Ge2H6O2S (#63) | HSE06+D3 | largest Ge–ligand distance in the first coordination shell 1.518 Å